DFT results

Ca<sub>4</sub>MgRh [C2/c, #15] / r2SCAN meta-GGA / Fermi-level density of states: 0.64 per eV per atom
OsO<sub>4</sub> [I-42m, #121] / r2SCAN+rVV10 / Os 5d orbital occupancy per atom: 4.6 / barycentre of the filled part of the Os 5d band referenced to the valence band edge E<sub>v</sub>: -4.79 eV / O 2p orbital occupancy per atom: 4.5 / barycentre of the filled part of the O 2p band referenced to the valence band edge E<sub>v</sub>: -1.83 eV
LiRh(CO<sub>3</sub>)<sub>2</sub> [R-3, #148] / r2SCAN meta-GGA / average QTAIM charge of Li: 0.92 e / average QTAIM charge of Rh: 1.49 e / average QTAIM charge of C: 2.37 e / average QTAIM charge of O: -1.19 e
SrZrF<sub>6</sub> [Fm-3m, #225] / r2SCAN+SOC / conduction-band spin-splitting coefficient α: 0.00 eV Å